Calculated properties

Calculations on a near-interface Ge vacancy in SiO₂/Si₀.₇₅Ge₀.₂₅(110) (Si₀.₇₅Ge₀.₂₅ pseudomorphic to Si) (2.9 Å into the Si0.75Ge0.25 from interface 1, at a site bonded to 1 Ge + 3 Si) with r2SCAN (remark: one site in one model; one charge is only metastable; the defect moves or rebonds away from this site; a nearby site is lower; a lower state of another sort isn't counted; not converged with the cell's size; the same calculation in HSE06 missed its lab check) yield a (+2/+1) charge transition level above the VBM of Si₀.₇₅Ge₀.₂₅ of -0.25 eV.